{"formula": "Lu2ZnSi", "sg": "P4/mmm", "xc": "hybrid DFT (HSE06)", "remark": "doubtful", "density of states within about 0.2 eV of the Fermi level [states/eV per atom]": 0.345}
{"formula": "Co4NiSi5", "sg": "P4/m", "xc": "HISS", "density of states within about 0.2 eV of the Fermi level [states/eV per atom]": 0.130, "spin polarisation near the Fermi level [%]": -14.44, "largest spin moment on one atom [μB]": 0.810}
{"formula": "Hf6Ga2C", "sg": "P4/mmm", "case": "constrained to the Ti6Ga2C lattice", "xc": "DFT (r2SCAN)", "density of states within about 0.2 eV of the Fermi level [states/eV per atom]": 0.569, "shear modulus (Hill average) [GPa]": 120.0, "Young's modulus (Hill average) [GPa]": 312.4, "elastic constant C11 [GPa]": 467.6, "elastic constant C12 [GPa]": 168.4, "elastic constant C13 [GPa]": 192.9}
{"formula": "TiVN2", "sg": "R-3m", "case": "+1.2% axial strain in the [11-20] direction", "xc": "WC", "density of states within about 0.2 eV of the Fermi level [states/eV per atom]": 0.549, "mean Fermi velocity [10⁵ m/s]": 4.614}